Simulation summary

orthorhombic Mg8SeTe7 (space group Fmm2), -1.5% isotropic strain within the (100) plane; hybrid DFT (HSE06); maximum distance from Se to its first-shell neighbors: 2.605 Å; ε_zz (z normal to the (100) plane): 1.405 %
orthorhombic Cd4SSe2Te (space group Amm2), at a pressure of 8 GPa; hybrid DFT (HSE06); maximum distance from Se to its first-shell neighbors: 2.592 Å; volume change: -11.66 %
monoclinic HfZr3Se12 (space group Cm), uniaxial strain ε = +3% along [010]; HSE06+D3; maximum distance from Se to its first-shell neighbors: 2.871 Å; average transverse strain: -0.675 %
monoclinic Mg2Ge2Se3Te3 (space group Cm), -2% isotropic strain within the (001) plane; r²SCAN+rVV10; maximum distance from Se to its first-shell neighbors: 3.503 Å; ε_zz (z normal to the (001) plane): 3.085 %
monoclinic Pd2TeSeO6 (space group Cm), uniaxial strain ε = +1% along [010]; rVV10; maximum distance from Se to its first-shell neighbors: 1.877 Å; average transverse strain: -0.239 %
monoclinic ZrPtSe3Te (space group Cm), at a pressure of 1 GPa; r²SCAN+D3(BJ); maximum distance from Se to its first-shell neighbors: 2.785 Å; volume change: -3.198 %
SnGe3Se3Te (space group Amm2), -1% biaxial strain in the (100) plane; hybrid DFT (HSE06); maximum distance from Se to its first-shell neighbors: 3.325 Å; ε_zz (z normal to the (100) plane): 0.540 %
C4H9NO2Se (space group P-1), -1% uniaxial strain along [010]; r²SCAN+D3(BJ); maximum distance from Se to its first-shell neighbors: 1.468 Å; average transverse strain: 0.331 %